We ran r2SCAN+rVV10 on tetragonal (P42/nmc) HfO2:Nd with Nd at a cation-site fraction of 18.8% and compensating V_O at an O-site fraction of 4.69% (0 GPa, Hf26Nd6O61 quasirandom supercell, single configuration) (remark: this method missed its lab check; the tetragonal cell is distorted, and is tetragonal only on average; nearer to cubic than to tetragonal) and found that its orientationally averaged static dielectric constant, clamped cell is 29.1, its ε_min^S (static, smallest principal value) is 25.7, its ε_2^S (static, ε_1^S ≤ ε_2^S ≤ ε_3^S, principal values) is 27.6 and its highest principal static k value at fixed strain is 34.0.

We ran PBEsol on Pca2₁ ZrO2 with 6.25% Sc on cation sites, compensated by vacancies on 1.56% of O sites ((111) layer biaxially strained by +1%, one Zr30Sc2O63 quasirandom cell, no configurational averaging) (remark: not checked against measurements) and found that its orientationally averaged static dielectric constant, clamped cell is 27.6, its clamped out-of-plane dielectric constant of the film (static) is 26.7, its orientationally averaged ε_∞ is 5.45, its low-frequency dielectric constant along [100], the long axis, at constant strain is 23.0, its strain-clamped static dielectric constant ε_bb is 29.5 and its polar-axis (c) static dielectric constant, strain-clamped is 30.4.